Computed values

[DFT-LDA] GeP (C2/m), sheet, 3 layers: E_vac − E_CBM = 4.5 eV
[PET-OMat-S+D3(BJ) (machine-learned potential)] Cd2Zn2SeS3 (Fmm2): E_form = -0.7 eV per atom
[PBE+D3] 4H-SiC (P6_3mc, hexagonal), (10-10) facet, 10.7 Å film, hydrogen-capped: valence band maximum below the vacuum level = 5.0 eV
[HSE06+D4] ordered AlP0.5As0.5 (R3m, rhombohedral), neutral phosphorus on the aluminum site (next to 3 As and 1 P), 64-atom cell: calculated largest energy gap near the Fermi level = 1.030 eV, calculated highest occupied to lowest unoccupied eigenvalue gap = 0.566 eV
[SevenNet-l3i5 (machine-learned potential)] rock-salt RbF, (001) facet, 17.2 Å film: surface energy γ = 0.2 J/m²
[rVV10] Sn2Ge2Se2TeS (Pm, monoclinic): D_calc = 5.228 g/cm^3, mean nearest-neighbor separation = 2.688 angstrom, unit-cell edge length a = 4.766 angstrom, lattice parameter b = 4.099 angstrom, c-axis length = 11.38 angstrom, angle β between the conventional lattice vectors a and c = 90.18 degrees
[PET-OMAD-S (machine-learned potential)] SrAg2 (Imma), (110) surface, 6.2 Å film: surface energy γ = 0.8 J/m²
[GGA-PBEsol] RuCuAl4 (R-3m, rhombohedral), (11-20) facet, 4.1 Å film: surface energy γ = 1.5 J/m²